Computed values

When orthorhombic ordered In0.8Al0.2P0.6As0.4 (No. 44) is calculated with r²SCAN, the harmonic average of the effective mass of holes over crystal directions is 0.344 mₑ, the VRH shear modulus G is 35.08 GPa, the Hill Young's modulus EH is 89.73 GPa, the Poisson's ratio (Voigt–Reuss–Hill average) is 0.279 and the Vickers hardness (empirical model) is 5.297 GPa. We ran DFT-LDA on Xe (Im-3m) (remark: doubtful) and found that its harmonic average of the effective mass of holes over crystal directions is 1.018 mₑ. We ran GGA-PBEsol on trigonal ordered In0.5Al0.5P (No. 156) (keeping the InAlAs2 lattice) and found that its harmonic average of the effective mass of holes over crystal directions is 0.215 mₑ. When monoclinic C7H8S (No. 4) (pressure: 2 GPa) is calculated with rVV10 (remark: doubtful: the cell isn't fully relaxed), the harmonic average of the effective mass of holes over crystal directions is 7.565 mₑ. We ran WC on monoclinic CaNbVO6 (No. 8) (shear strain of +3% between the [010] and [100] directions) (remark: doubtful) and found that its harmonic average of the effective mass of holes over crystal directions is 3.468 mₑ. When R-diniobium pentoxide (uniaxial strain ε = +2.4% along [001]) is calculated with DFT-LDA (remark: doubtful), the harmonic average of the effective mass of holes over crystal directions is 1.970 mₑ. We ran HSE on cubic K3SeO4F (No. 215) (remark: doubtful: two programs disagree under PBEsol) and found that its harmonic average of the effective mass of holes over crystal directions is 5.298 mₑ. We ran r²SCAN on In4Ga3AlP8 (P-4m2) and found that its harmonic average of the effective mass of holes over crystal directions is 0.226 mₑ and its median energy of optical transitions is 4.703 eV. When α-perfluoromethane (No. 15) (pressure: 3 GPa) is calculated with rVV10 (remark: doubtful), the harmonic average of the effective mass of holes over crystal directions is 5.901 mₑ. When Rb2I3BrF2 (Amm2) (Amm2 order with 0% unlike pairs) is calculated with SOGGA, the harmonic average of the effective mass of holes over crystal directions is 1.068 mₑ. We ran rVV10 on triclinic C8H9NSe (No. 2) (under biaxial strain of +1.5% in the (001) plane, other dimensions fixed) (remark: doubtful) and found that its harmonic average of the effective mass of holes over crystal directions is 3.393 mₑ. When cubic RbPbRhF6 (No. 216) is calculated with HSE (remark: doubtful), the harmonic average of the effective mass of holes over crystal directions is 5.927 mₑ. When tetragonal NaClF (No. 139) (under biaxial strain of +1.6% in the (110) plane, other dimensions fixed) is calculated with GGA-PBEsol, the harmonic average of the effective mass of holes over crystal directions is 1.791 mₑ, the elastic strain energy is 1.281 meV atom⁻¹ and the avg. in-plane stress (+ = tension) is 1.043 GPa. We ran GGA-PBEsol on rhombohedral cadmium hafnate (No. 148) (keeping the ZnHfO3 lattice) (remark: doubtful) and found that its harmonic average of the effective mass of holes over crystal directions is 1.279 mₑ. We ran rMS-RPBEl on CaLiBi (P63/mmc) (remark: doubtful: the gap is so narrow that the bands may be inverted) and found that its harmonic average of the effective mass of holes over crystal directions is 0.077 mₑ. We ran r²SCAN on rhombohedral LiLuS2 (No. 166) (-4.5% isotropic strain within the (0001) plane) and found that its harmonic average of the effective mass of holes over crystal directions is 0.522 mₑ, its elastic strain energy is 40.63 meV atom⁻¹ and its avg. in-plane stress (+ = tension) is -7.980 GPa.